Simulation summary

crystal, space group, case, functional, remark, result
reduced-density amorphous InGaZnO4 (ρ = 5.53 g cm⁻³), -, "Zn atom (bonded to 4 O; 4.00 Å from the defect) at an O vacancy (charge 0; the missing O was bonded to 2 In and 1 Ga; nearest metals Ga at 1.2 Å, In at 1.8 Å, In at 2.6 Å, Ga at 3.3 Å and Zn at 3.6 Å)", r²SCAN, such values missed their lab check; a learned potential made the glass, quadrupole coupling C_Q of ⁶⁷Zn 35.4 MHz; field-gradient asymmetry η 0.80
H at an interstitial site in amorphous In-Ga-Zn oxide (In:Ga:Zn = 1:3:2 at. ratio), -, realization no. 6 of the 168-atom cell, HSE06 (relaxed in HSE06) + transition-state theory with r²SCAN prefactors, "a learned potential made the glass; the activation energy is too high, to judge by measurements", "log10 of the defect's diffusivity in cm²/s (at 100 °C, Fermi level at the conduction band minimum, with trapping at charge -1) -16.0; log10 of the defect's diffusivity in cm²/s (at 200 °C, Fermi level at the conduction band minimum, with trapping at charge -1) -12.7; log10 of the defect's diffusivity in cm²/s (at 300 °C, Fermi level at the conduction band minimum, with trapping at charge -1) -10.6; log10 of the defect's diffusivity in cm²/s (at 400 °C, Fermi level at the conduction band minimum, with trapping at charge -1) -9.2"
β-Si3N4(10-10) surface with 4.5 NH2/nm² and 4.5 NH/nm², -, "reaction NH2* + aniline → NHPh* + NH3 (surface group's replacement), calculated in a cell of 1.32 square nanometers", transition-state theory on HSE06-D3(BJ)//r²SCAN+rVV10, not checked against measurements, "log10 of the rate constant of crossing the barrier in s⁻¹ (from the adsorbed state, 100 °C) -11.3; log10 of the rate constant of crossing the barrier in s⁻¹ (from the adsorbed state, 200 °C) -6.1; log10 of the rate constant of crossing the barrier in s⁻¹ (from the adsorbed state, 300 °C) -2.8; log10 of the rate constant of crossing the barrier in s⁻¹ (from the adsorbed state, 400 °C) -0.4"
surface reaction MoO2Cl2_ads → MoOCl2_ads + O_ads on Mo(110) with 5.3 × 10¹⁴ cm⁻² of preadsorbed Cl, -, 1.12 nm² of surface per periodic cell, harmonic transition-state theory on optB88-vdW//rev-vdW-DF2, "the same calculation in rev-vdW-DF2 missed its lab check on clean surfaces' barriers; the layer rearranges into a higher form than its reference, and a lower one may exist; an adsorbed state may be short-lived; it may split as it lands; may be too fast, as any rise to the separated fragments isn't counted", log10 of the forward rate constant in s⁻¹ (200 °C) 10.0; log10 of the forward rate constant in s⁻¹ (300 °C) 10.4; log10 of the forward rate constant in s⁻¹ (400 °C) 10.8
amorphous In-Ga-Zn oxide (In:Ga:Zn = 2:2:1), -, "O atom (bonded to 3 In and 1 Ga; 3.14 Å from the defect) at interstitial H (charge -1; as H on metal; nearest metals In at 1.8 Å, In at 2.1 Å, Ga at 3.3 Å, Zn at 3.4 Å and In at 3.6 Å)", r²SCAN, such values missed their lab check; a learned potential made the glass; usually not the lowest form at this charge, quadrupole coupling C_Q of ¹⁷O 1.73 MHz; field-gradient asymmetry η 0.59
Cl substituting for W at the coincidence interface of tetragonal WSi2(110) with Si-terminated 3C-SiC(111), -, "one solute atom per 0.71 nm², matched at 4:9 surface cells, rotated by 0.2°, SiC strained by -1.7% and -2.5%", r²SCAN, "not checked against measurements; an idealized interface, with no sites tried inside the SiC", free-surface segregation energy from a substitutional site in bulk WSi2 (negative if bound) (solute on the WSi2 fracture surface) -6.95 eV
AlMo3, "Pm-3n, cubic", complex of one Mo atom on an Al site and one Al vacancy, r²SCAN, not checked against measurements, binding energy (positive if they attract) (Al vacancy and Mo on Al's site) 0.02 eV
gas-phase dissociative electron attachment e⁻ + ZnEt2(OH2) → ZnEt(OH2) + C2H5⁻, -, -, r²SCAN-D4//ωB97X-D3(BJ), not checked against measurements, thermochemical threshold energy at 0 K 3.09 eV
Ir5La, "P6/mmm, hexagonal", cell and coordinates from the r²SCAN meta-GGA, HSE06 + Boltzmann transport with a constant relaxation time, the same calculation in r2SCAN missed its lab check on Hall coefficients for a constant mean free path, ordinary weak-field Hall coefficient at 295 K (negative if electron-like) (field along a) 1.55 ×10⁻¹⁰ m³/C; ordinary weak-field Hall coefficient at 295 K (negative if electron-like) (field along c) 2.76 ×10⁻¹⁰ m³/C; ordinary weak-field Hall coefficient at 295 K (negative if electron-like) (averaged over directions) 1.95 ×10⁻¹⁰ m³/C
bare Rh(111) surface, -, "surface Rh atom (bonded to 9 Rh, and to N and Ta of the adsorbate; 0.3 Å above the adsorbate-free surface's top heavy atom) beside intact adsorbed Ta(NMe2)5, θ = 1.01 nm⁻²", r²SCAN+rVV10, "at best metastable, as a reacted form is lower", shortest bond length Rh-Rh 2.68 Å; longest bond length Rh-Rh 2.88 Å; bond length Rh-N (to the adsorbate) 2.13 Å; bond length Rh-Ta (to the adsorbate) 2.76 Å
an O vacancy near the interface of amorphous ZrO2 on amorphous Al2O3, -, "2.0 Å into the amorphous Al2O3 from interface 2, at a site bonded to 3 Al + 1 Zr", HSE, one site in one model; includes a wider rearrangement of the stack; not converged with the cell's size; a lower structure may be missing; this method missed its lab check; includes rebonding, mass-weighted displacement ΔQ between the charge states (+2/0) 18.4 amu^½ Å
monoclinic HfO2 (P21/c) alloyed with Ti at 6.25% of the metal sites, -, "polar-phase (111) in-plane lattice, ε∥ = -2%, this phase in its lowest-energy epitaxial orientation, single quasirandom Hf30Ti2O64 supercell", DFT-LDA, not checked against measurements; the monoclinic phase is strongly distorted, "mean static permittivity (at fixed strain) 22.5; static permittivity normal to the film (at fixed strain, with its long axis at about 55° to the film's normal, its twofold axis at about 55° to the film's normal and the normal within its acute angle) 21.2; mean optical permittivity 5.10; lowest principal static permittivity (at fixed strain) 15.4; middle principal static permittivity (at fixed strain) 20.9; highest principal static permittivity (at fixed strain) 31.2"
(0001)-oriented crystalline SiO2 (α-quartz) with 9.7 geminal surface hydroxyls per nm², -, "N atom (in C3H10N, which has no bond to the surface; bonded to 2 H and 2 C; donating 2 H bonds to O) of reacted HNEtMe (turned into C3H10N (with H from the slab, with no bond to the surface)), θ = 0.70 nm⁻²", PBEsol ΔSCF on r²SCAN+rVV10 geometries, "its lab check passed, but had no case like this; other products may be lower", "core-level N 1s binding energy (from the vacuum level of the adsorbate-free surface, calibrated to one measured line) 406.69 eV"
"single Co atom on S-deficient freestanding monolayer 1T-TiS2, one S atom removed from the top surface", -, at the saddle point for penetration through the sheet, r²SCAN+rVV10, -, height above the sheet's mid-plane 0.63 Å; Bader charge of Co 0.52 e; Hirshfeld moment of Co 1.84 μB; net spin moment 1 μB; shortest Co-S distance 2.40 Å; shortest Co-Ti distance 2.43 Å
Si dangling bond (three Si back bonds) near the interface of HfO2/SiO2/Si(001), -, "depth 0.7 Å in the Si, lower (001) face against SiO2, interface 4", HSE, one site in one model, "net spin moment (charge state +1) 0.00 μB; length of the Si atom's shortest bond, to Si (charge state +1) 2.281 Å; intrinsic atomic orbital (IAO) charge of the Si atom (charge state +1) 0.21 e"
SiI3N(CH3)2_ads → SiI2N(CH3)2_ads + I_ads on silicon-terminated TiSi2(111) with the C54 structure, -, -, harmonic transition-state theory on rev-vdW-DF2, this method missed its lab check on barriers, "log10 of the forward rate constant in s⁻¹ (200 °C) 9.4; log10 of the forward rate constant in s⁻¹ (300 °C) 9.8; log10 of the forward rate constant in s⁻¹ (400 °C) 10.2; log10 of the backward rate constant in s⁻¹ (300 °C, per site at unit coverages) -1.2; log10 of the reaction probability per collision from the gas (300 °C) -1.2"
TiC, Fm-3m, "randomly placed H atoms on C sites, 2.9 per 100 lattice sites, or 6% of the C sites", r²SCAN on PBEsol geometries, -, rough share of the projected density of states at the Fermi level (on Ti) 83 %; rough share of the projected density of states at the Fermi level (on C) 17 %; rough share of the projected density of states at the Fermi level (on H) 0.0 %
"cyclo[CH(SiI2)CHCHCHCH]* → cyclo[CH(SiI)CHCHCHCH]* + I* on Si-terminated RhSi(011) (MnP type, b < a < c)", -, -, harmonic transition-state theory on optB88-vdW//rev-vdW-DF2, the same calculation in rev-vdW-DF2 missed its lab check on barriers, "log10 of the forward rate constant in s⁻¹ (200 °C) 10.5; log10 of the forward rate constant in s⁻¹ (300 °C) 10.8; log10 of the forward rate constant in s⁻¹ (400 °C) 11.1; log10 of the backward rate constant in s⁻¹ (300 °C, per site at unit coverages) 11.4"
gaseous 1-dimethylamino-2-propanol (Hdmap), -, "C atom (bonded to 2 H, N and C), isolated-molecule calculation", PBEsol ΔSCF on r²SCAN+rVV10 geometries, -, "core-level C 1s binding energy (from the vacuum level, calibrated to one measured line) 291.27 eV; core-level C 1s binding-energy shift (relative to C bonded to 4 H in gaseous CH4) 0.43 eV"
diamond cubic Si, -, "rhodium interstitial, charge 0, spin 1/2, about C2v symmetry, nucleus: Si with 4 Si at 2.36 Å, 6.05 Å from the atom with the most spin, mean of 4 alike", HSE, sensitive to the k-mesh; the isotropic part lacks core polarization, principal ²⁹Si hyperfine value (smallest in size) -1.98 MHz; principal ²⁹Si hyperfine value (middle in size) -2.09 MHz; principal ²⁹Si hyperfine value (largest in size) -4.18 MHz
F⁺ fragment ion production via e⁻ + SnF4(NH3) → SnF3(NH3) + F⁺ + 2e⁻ in the gas phase, -, -, PBE0-D3(BJ)//ωB97X-D3(BJ), not checked against measurements, thermochemical threshold energy at 0 K 22.04 eV
gas-phase dissociative ionization e⁻ + ZnEt2(AsH3) → ZnEt(AsH3) + C2H5⁺ + 2 e⁻, -, -, PBE0-D3(BJ)//ωB97X-D3(BJ), not checked against measurements, thermochemical threshold energy at 0 K 10.86 eV
MoO2(NH3)Br2(ads) on β-Mo2N(001) (Mo/N-term.), -, -, rev-vdW-DF2, -, longest Mo-O bond length within the adsorbate 1.88 Å
TaCl3(O2CH)⁺ formation from gaseous TaCl4(O2CH)⁺ by neutral loss of Cl, -, -, ωB97M-V//ωB97X-D3(BJ), not checked against measurements, dissociation energy at 0 K 0.63 eV
amorphous Al2O3 with 7.2 OH/nm², -, "reaction MoCl5 → MoCl4* + Cl* at a full inhibitor layer of ethanol (bound by EtOH + OH* → C2H5O* + H2O; 5.4 per nm²), less one molecule per cell,, cell footprint 1.11 nm²", rev-vdW-DF2//r²SCAN+rVV10, "not checked against measurements; a surface atom is drawn up, over an unknown barrier; one patch of a glass that a learned potential made; the slab has a lower form", reaction energy (from the separated reactants to the adsorbed products) 0.05 eV
gaseous [InI3]2, -, -, PBE0-D3(BJ), -, shortest In-I distance (centre to ligand) 2.646 Å; longest In-I distance (centre to ligand) 2.856 Å; intrinsic atomic orbital charge on the central In 0.38 e; Bader charge on the central In 1.16 e; distance between the two central atoms 3.814 Å
"HF-treated bixbyite In2O3(111) (bare before treatment, 6.8 HF/nm² adsorbed)", -, "removal of one surface atom as H2O(g), simulation cell with a 1.78 nm² cross-section parallel to the surface", rev-vdW-DF2//r²SCAN+rVV10, "not checked against measurements; a rebuilt layer, which a real surface needn't reach; an upper bound", "removal energy (at the easiest site found, with any ligands taken from the surface) 0.91 eV"
Ti, P63/mmc, "close-packed steps (A and B in turn) on the (0001) surface, unreconstructed, one layer high, from the vicinal (01-16) surface with terraces 7.5 Å wide, mean of two alternating steps", RPBE on rescaled PBEsol geometries, the same calculation in r2SCAN+rVV10 missed its lab check, step formation energy per period 215 meV; step formation energy per length 72.3 meV/Å
reaction Ti(CH3CH(CH3)O)2(NH2)* → Ti(CH3CH(CH3)O)2(NH)* + H* on N/Ti-terminated TiN(100), -, -, r²SCAN+rVV10//rev-vdW-DF2, this method puts whole depositions too far uphill, reaction energy (each species adsorbed separately) 0.39 eV
amorphous In-Zn oxide (In:Zn = 1:3), -, -, r²SCAN, a learned potential made the glass, share of linked metal-oxygen polyhedra that share a corner 83 %; share of linked metal-oxygen polyhedra that share an edge 17 %; share of linked metal-oxygen polyhedra that share a face 0 %
surface reaction SiH2Cl2_ads → SiHCl2_ads + H_ads on single-crystal Ni(111), -, -, optB88-vdW//rev-vdW-DF2, "the same calculation in rev-vdW-DF2 missed its lab check; it probably has a faster way to split; no saddle, as the path falls straight to the products; a reactant or product has no intact minimum", energy of the proposed path's top relative to the gas-phase reactant -1.53 eV
amorphous HfO2 with 6.7 OH/nm², -, "inhibitor layer of trimethoxy(phenyl)silane (bound by SiPh(OMe)3 + H* → SiC8H11O2* + CH4O), surface cell area 1.19 nm², 0.8 molecules nm⁻²", r²SCAN+rVV10, one patch of a glass that a learned potential made; sensitive to the site, mean length of the Si-O bonds to the surface 1.59 Å; mean length of the O-Hf bonds to the surface 2.42 Å; mean Bader charge of a molecule's largest adsorbed fragment 0.83 e; change in the cell's dipole moment from the uninhibited surface (positive if its positive end points outward) 0.16 e Å